First-principles data

HSEsol+SOC gives the (010) surface of PtAg in Pmmn (4.7 Å film) (remark: doubtful: it includes the strain energy of another functional's geometry) an E_surf of 1.4 J m-2.

r²SCAN gives neutral Sc_i in lanthanum scandium carbide LaScC in Pmmn (36-atom supercell) a DOS near E_F (about ±0.4 eV) of 0.745 states/eV per atom.

r²SCAN+D3(BJ) gives Te_S (site 1 of 4) in 6R-TaS2 (1 of 16 replaced) (remark: doubtful: the cells may differ in a second way, such as a distortion that only some of them made, so their differences needn't come from the stated change) a DOS near E_F (about ±0.4 eV) of 0.480 states/eV per atom.

HSE gives Hf5Bi4 intermetallic in I4/m a calculated E_gap of 0.0 eV.

r²SCAN gives La6InPb2 intermetallic in P-62m a calculated E_gap of 0.0 eV.

HISS predicts that a two-dimensional (2D) nanosheet of YClBr2 in C2/m (number of layers: 1) has an electron affinity χ of 2.9 eV.

PBEsol+DMFT predicts that a (100) slab of calcium nickel phosphide CaNi2P4 in Fddd (3.8 Å thin film) has a maximum dynamically screened moment of a d shell in the paramagnetic state of 0.060 μ_B and a max. instantaneous d moment of 1.028 μ_B.

HSE predicts that Mg2Zn3S4Te in R3m has a calculated lowest direct bandgap of 1.143 eV.